Computed values

| compound | space group | case | experiment | method | result |
|---|---|---|---|---|---|
| NpCo2 | Fd-3m | - | a = 7.043 Å (Laves phase, polycrystal) | PBEsol | theoretical density 15.09 g/cm3; mean nearest-neighbour distance 2.537 angstrom; unit-cell parameter a 6.786 angstrom; ⟨d_NN⟩ (Co site, 6-fold coordination) 2.399 angstrom |
| delafossite CuMnO2 | R-3m | - | CuMnO2 (crednerite, C2/m): density 5.49 g/cm³ (calculated from cell) | r²SCAN | theoretical density 5.454 g/cm3; mean nearest-neighbour distance 1.878 angstrom; unit-cell parameter a 3.060 angstrom; lattice constant c 16.95 angstrom; ⟨d_NN⟩ (Mn site, 6-fold coordination) 2.029 angstrom |
| HfPd2Cu | Pmmn | - | - | r²SCAN | theoretical density 12.37 g/cm3; mean nearest-neighbour distance 2.716 angstrom; unit-cell parameter a 4.563 angstrom; b-axis lattice constant 5.556 angstrom; lattice constant c 4.816 angstrom; shortest Pd nearest-neighbor distance 2.709 angstrom |
| Ti3Si5C8 | P3m1 | - | - | r²SCAN | theoretical density 3.472 g/cm3; mean nearest-neighbour distance 1.916 angstrom; unit-cell parameter a 3.161 angstrom; lattice constant c 21.01 angstrom; ⟨d_NN⟩ (Ti site, 4-fold coordination) 2.011 angstrom |
| Pt3Fe2Co | Pmm2 | - | - | PBEsol | theoretical density 15.77 g/cm3; mean nearest-neighbour distance 2.534 angstrom; unit-cell parameter a 2.672 angstrom; b-axis lattice constant 4.123 angstrom; lattice constant c 7.222 angstrom; mean distance between the Pt site and its first-shell neighbors 2.765 angstrom |
| L12 PtCo3 | - | -2.4% isotropic strain within the (110) plane | - | PBEsol | theoretical density 13.60 g/cm3; mean nearest-neighbour distance 2.488 angstrom; smallest first-neighbour distance of platinum 2.488 angstrom; longest center-to-vertex distance in the Pt coordination polyhedron 2.595 angstrom; relative change in the (110) interplanar spacing 1.803 % |
| ScBN2 | R3m | - | - | HSE06 | theoretical density 3.490 g/cm3; mean nearest-neighbour distance 1.700 angstrom; unit-cell parameter a 3.006 angstrom; lattice constant c 15.29 angstrom; ⟨d_NN⟩ (Sc site, 4-fold coordination) 2.013 angstrom |
| Pt7Ni2 | P-31m | AFM stacking of FM (11-20) layers | - | PBEsol | theoretical density 19.33 g/cm3; mean nearest-neighbour distance 2.648 angstrom |